Li3GeS2(10-13) (space group P-3m1)
functional: r2SCAN
surface energy σ: 0.55 J m⁻²

AgCu3S8(21-31) (space group R-3)
functional: r2SCAN+rVV10
surface energy σ: 0.60 J m⁻²